DFT results

[r2SCAN-D4//ωB97X-D3(BJ)] the gas-phase dissociative electron attachment e⁻ + MoOF4 → MoF4 + O⁻ (remark: not checked against measurements): 0 K thermochemical limit for the reaction = 4.82 eV
[ωB97M-V//ωB97X-D3(BJ)] gas-phase dissociative electron attachment e⁻ + Ga(allyl)Me2 → Ga(allyl)Me⁻ + CH3 (remark: not checked against measurements): 0 K thermochemical limit for the reaction = 1.88 eV